| Formula | System | Theory | Remark | Result |
|---|---|---|---|---|
| gaseous CrCpF | name: (cyclopentadienyl)fluorochromium | G0W0@ωB97X-D3(BJ)//ωB97X-D3(BJ) | not checked against measurements | IE of occupied level 7, numbered from the top with degenerate levels merged 12.8 eV; IE of occupied level 8, numbered from the top with degenerate levels merged 13.1 eV; IE of occupied level 9, numbered from the top with degenerate levels merged 13.4 eV; IE of occupied level 10, numbered from the top with degenerate levels merged 13.6 eV; IE of occupied level 11, numbered from the top with degenerate levels merged 13.9 eV; IE of occupied level 12, numbered from the top with degenerate levels merged 14.2 eV |
| gaseous Ni(MeCp)H | name: hydrido(methylcyclopentadienyl)nickel | G0W0@ωB97X-D3(BJ)//ωB97X-D3(BJ) | not checked against measurements | IE of occupied level 7, numbered from the top with degenerate levels merged 10.0 eV; IE of occupied level 8, numbered from the top with degenerate levels merged 10.8 eV; IE of occupied level 9, numbered from the top with degenerate levels merged 11.1 eV; IE of occupied level 10, numbered from the top with degenerate levels merged 11.7 eV; IE of occupied level 11, numbered from the top with degenerate levels merged 12.6 eV; IE of occupied level 12, numbered from the top with degenerate levels merged 12.6 eV |
| gaseous RhBr3 | name: rhodium tribromide | G0W0@ωB97X-D3(BJ)//ωB97X-D3(BJ) | not checked against measurements; a ground state's spin is unsure | IE of occupied level 7, numbered from the top with degenerate levels merged 12.9 eV; IE of occupied level 8, numbered from the top with degenerate levels merged 13.1 eV; IE of occupied level 9, numbered from the top with degenerate levels merged 24.0 eV; IE of occupied level 10, numbered from the top with degenerate levels merged 24.3 eV |
| gaseous MoCl3(OEt) | name: trichloro(ethoxo)molybdenum | G0W0@ωB97X-D3(BJ)//ωB97X-D3(BJ) | not checked against measurements | IE of occupied level 7, numbered from the top with degenerate levels merged 12.3 eV; IE of occupied level 8, numbered from the top with degenerate levels merged 12.4 eV; IE of occupied level 9, numbered from the top with degenerate levels merged 12.7 eV; IE of occupied level 10, numbered from the top with degenerate levels merged 12.7 eV; IE of occupied level 11, numbered from the top with degenerate levels merged 12.8 eV; IE of occupied level 12, numbered from the top with degenerate levels merged 13.3 eV |
| gaseous TaFCl | name: chlorofluorotantalum | G0W0@ωB97X-D3(BJ)//ωB97X-D3(BJ) | not checked against measurements; a ground state's spin is unsure | IE of occupied level 7, numbered from the top with degenerate levels merged 24.8 eV; IE of occupied level 8, numbered from the top with degenerate levels merged 35.9 eV |
| gaseous TiOCl2 | name: dichlorooxotitanium | G0W0@ωB97X-D3(BJ)//ωB97X-D3(BJ) | not checked against measurements | IE of occupied level 7, numbered from the top with degenerate levels merged 13.7 eV; IE of occupied level 8, numbered from the top with degenerate levels merged 13.7 eV; IE of occupied level 9, numbered from the top with degenerate levels merged 13.9 eV; IE of occupied level 10, numbered from the top with degenerate levels merged 24.8 eV; IE of occupied level 11, numbered from the top with degenerate levels merged 28.3 eV |
| gaseous AlMe(iBu) | name: isobutyl(methyl)aluminium | G0W0@ωB97X-D3(BJ)//ωB97X-D3(BJ) | not checked against measurements | IE of occupied level 7, numbered from the top with degenerate levels merged 12.2 eV; IE of occupied level 8, numbered from the top with degenerate levels merged 12.4 eV; IE of occupied level 9, numbered from the top with degenerate levels merged 12.8 eV; IE of occupied level 10, numbered from the top with degenerate levels merged 13.0 eV; IE of occupied level 11, numbered from the top with degenerate levels merged 13.7 eV; IE of occupied level 12, numbered from the top with degenerate levels merged 14.9 eV |
| gaseous PH(NHMe)2 | name: bis(methylamino)phosphine | G0W0@ωB97X-D3(BJ)//ωB97X-D3(BJ) | - | IE of occupied level 7, numbered from the top with degenerate levels merged 14.7 eV; IE of occupied level 8, numbered from the top with degenerate levels merged 15.1 eV; IE of occupied level 9, numbered from the top with degenerate levels merged 15.4 eV; IE of occupied level 10, numbered from the top with degenerate levels merged 16.1 eV; IE of occupied level 11, numbered from the top with degenerate levels merged 16.5 eV; IE of occupied level 12, numbered from the top with degenerate levels merged 19.6 eV |
| gaseous Hf(OMe)3(SMe) | name: (methanethiolato)trimethoxohafnium | G0W0@ωB97X-D3(BJ)//ωB97X-D3(BJ) | not checked against measurements | IE of occupied level 7, numbered from the top with degenerate levels merged 12.2 eV; IE of occupied level 8, numbered from the top with degenerate levels merged 14.7 eV; IE of occupied level 9, numbered from the top with degenerate levels merged 15.3 eV; IE of occupied level 10, numbered from the top with degenerate levels merged 15.4 eV; IE of occupied level 11, numbered from the top with degenerate levels merged 15.6 eV; IE of occupied level 12, numbered from the top with degenerate levels merged 19.4 eV |
| gaseous TaMeCl3 | name: trichloro(methyl)tantalum | G0W0@ωB97X-D3(BJ)//ωB97X-D3(BJ) | not checked against measurements | IE of occupied level 7, numbered from the top with degenerate levels merged 13.4 eV; IE of occupied level 8, numbered from the top with degenerate levels merged 14.3 eV; IE of occupied level 9, numbered from the top with degenerate levels merged 14.6 eV; IE of occupied level 10, numbered from the top with degenerate levels merged 22.3 eV; IE of occupied level 11, numbered from the top with degenerate levels merged 24.9 eV |
| gaseous Ru(acac) | name: (acetylacetonato)ruthenium | G0W0@ωB97X-D3(BJ)//ωB97X-D3(BJ) | not checked against measurements; a ground state's spin is unsure | IE of occupied level 7, numbered from the top with degenerate levels merged 10.9 eV; IE of occupied level 8, numbered from the top with degenerate levels merged 12.5 eV; IE of occupied level 9, numbered from the top with degenerate levels merged 13.0 eV; IE of occupied level 10, numbered from the top with degenerate levels merged 13.6 eV; IE of occupied level 11, numbered from the top with degenerate levels merged 13.7 eV; IE of occupied level 12, numbered from the top with degenerate levels merged 14.2 eV |
| gaseous MoO2Cl2(SMe2) | name: dichloro(dimethyl sulfide)dioxomolybdenum | G0W0@ωB97X-D3(BJ)//ωB97X-D3(BJ) | not checked against measurements | IE of occupied level 7, numbered from the top with degenerate levels merged 12.7 eV; IE of occupied level 8, numbered from the top with degenerate levels merged 13.3 eV; IE of occupied level 9, numbered from the top with degenerate levels merged 13.7 eV; IE of occupied level 10, numbered from the top with degenerate levels merged 13.9 eV; IE of occupied level 11, numbered from the top with degenerate levels merged 14.1 eV; IE of occupied level 12, numbered from the top with degenerate levels merged 14.7 eV |
| gaseous TaF5(NHMe2) | name: (dimethylamine)pentafluorotantalum | G0W0@ωB97X-D3(BJ)//ωB97X-D3(BJ) | not checked against measurements | IE of occupied level 7, numbered from the top with degenerate levels merged 15.2 eV; IE of occupied level 8, numbered from the top with degenerate levels merged 15.4 eV; IE of occupied level 9, numbered from the top with degenerate levels merged 16.1 eV; IE of occupied level 10, numbered from the top with degenerate levels merged 16.3 eV; IE of occupied level 11, numbered from the top with degenerate levels merged 16.6 eV; IE of occupied level 12, numbered from the top with degenerate levels merged 16.9 eV |
| gaseous PH2(SMe) | name: (methanethiolato)phosphine | G0W0@ωB97X-D3(BJ)//ωB97X-D3(BJ) | - | IE of occupied level 7, numbered from the top with degenerate levels merged 19.2 eV |
| gaseous PtO(OH) | name: hydroxooxoplatinum | G0W0@ωB97X-D3(BJ)//ωB97X-D3(BJ) | not checked against measurements | IE of occupied level 7, numbered from the top with degenerate levels merged 13.0 eV; IE of occupied level 8, numbered from the top with degenerate levels merged 13.4 eV; IE of occupied level 9, numbered from the top with degenerate levels merged 13.7 eV; IE of occupied level 10, numbered from the top with degenerate levels merged 15.0 eV; IE of occupied level 11, numbered from the top with degenerate levels merged 15.1 eV; IE of occupied level 12, numbered from the top with degenerate levels merged 15.4 eV |
| gaseous YCp2H | name: bis(cyclopentadienyl)hydridoyttrium | G0W0@ωB97X-D3(BJ)//ωB97X-D3(BJ) | not checked against measurements | IE of occupied level 7, numbered from the top with degenerate levels merged 13.8 eV; IE of occupied level 8, numbered from the top with degenerate levels merged 17.5 eV; IE of occupied level 9, numbered from the top with degenerate levels merged 18.0 eV; IE of occupied level 10, numbered from the top with degenerate levels merged 22.5 eV; IE of occupied level 11, numbered from the top with degenerate levels merged 26.7 eV; IE of occupied level 12, numbered from the top with degenerate levels merged 31.7 eV |
| gaseous Ru(allyl)2 | name: bis(allyl)ruthenium | G0W0@ωB97X-D3(BJ)//ωB97X-D3(BJ) | not checked against measurements; a ground state's spin is unsure | IE of occupied level 7, numbered from the top with degenerate levels merged 11.3 eV; IE of occupied level 8, numbered from the top with degenerate levels merged 13.0 eV; IE of occupied level 9, numbered from the top with degenerate levels merged 13.4 eV; IE of occupied level 10, numbered from the top with degenerate levels merged 14.4 eV; IE of occupied level 11, numbered from the top with degenerate levels merged 15.8 eV; IE of occupied level 12, numbered from the top with degenerate levels merged 16.3 eV |
| gaseous HfCl3(NSi2H6) | name: trichloro(disilylamido)hafnium | G0W0@ωB97X-D3(BJ)//ωB97X-D3(BJ) | not checked against measurements | IE of occupied level 7, numbered from the top with degenerate levels merged 13.0 eV; IE of occupied level 8, numbered from the top with degenerate levels merged 13.2 eV; IE of occupied level 9, numbered from the top with degenerate levels merged 13.5 eV; IE of occupied level 10, numbered from the top with degenerate levels merged 14.0 eV; IE of occupied level 11, numbered from the top with degenerate levels merged 14.2 eV; IE of occupied level 12, numbered from the top with degenerate levels merged 14.8 eV |
| gaseous TiHF2 | name: difluorohydridotitanium | G0W0@ωB97X-D3(BJ)//ωB97X-D3(BJ) | not checked against measurements | IE of occupied level 7, numbered from the top with degenerate levels merged 16.2 eV; IE of occupied level 8, numbered from the top with degenerate levels merged 35.9 eV |
| gaseous SeCl(OEt) | name: chloro(ethoxo)selenium | G0W0@ωB97X-D3(BJ)//ωB97X-D3(BJ) | - | IE of occupied level 7, numbered from the top with degenerate levels merged 14.2 eV; IE of occupied level 8, numbered from the top with degenerate levels merged 15.0 eV; IE of occupied level 9, numbered from the top with degenerate levels merged 16.7 eV |
| gaseous Mo(C2H4)(CO)3 | name: tricarbonyl(ethylene)molybdenum | G0W0@ωB97X-D3(BJ)//ωB97X-D3(BJ) | not checked against measurements | IE of occupied level 7, numbered from the top with degenerate levels merged 14.0 eV; IE of occupied level 8, numbered from the top with degenerate levels merged 14.5 eV; IE of occupied level 9, numbered from the top with degenerate levels merged 14.8 eV; IE of occupied level 10, numbered from the top with degenerate levels merged 15.0 eV; IE of occupied level 11, numbered from the top with degenerate levels merged 15.3 eV; IE of occupied level 12, numbered from the top with degenerate levels merged 15.4 eV |
| gaseous 1,3-C4F6 | name: hexafluoro-1,3-butadiene | G0W0@ωB97X-D3(BJ)//ωB97X-D3(BJ) | - | IE of occupied level 7, numbered from the top with degenerate levels merged 17.3 eV; IE of occupied level 8, numbered from the top with degenerate levels merged 18.6 eV; IE of occupied level 9, numbered from the top with degenerate levels merged 19.1 eV; IE of occupied level 10, numbered from the top with degenerate levels merged 19.5 eV |
| gaseous IrF(CO)3 | name: tricarbonylfluoroiridium | G0W0@ωB97X-D3(BJ)//ωB97X-D3(BJ) | not checked against measurements | IE of occupied level 7, numbered from the top with degenerate levels merged 13.3 eV; IE of occupied level 8, numbered from the top with degenerate levels merged 15.7 eV; IE of occupied level 9, numbered from the top with degenerate levels merged 16.4 eV; IE of occupied level 10, numbered from the top with degenerate levels merged 17.3 eV; IE of occupied level 11, numbered from the top with degenerate levels merged 17.5 eV; IE of occupied level 12, numbered from the top with degenerate levels merged 18.3 eV |
| gaseous c-C5HF7 | name: 1,3,3,4,4,5,5-heptafluorocyclopentene | G0W0@ωB97X-D3(BJ)//ωB97X-D3(BJ) | - | IE of occupied level 7, numbered from the top with degenerate levels merged 16.1 eV; IE of occupied level 8, numbered from the top with degenerate levels merged 16.5 eV; IE of occupied level 9, numbered from the top with degenerate levels merged 17.0 eV; IE of occupied level 10, numbered from the top with degenerate levels merged 17.3 eV; IE of occupied level 11, numbered from the top with degenerate levels merged 17.9 eV; IE of occupied level 12, numbered from the top with degenerate levels merged 17.9 eV |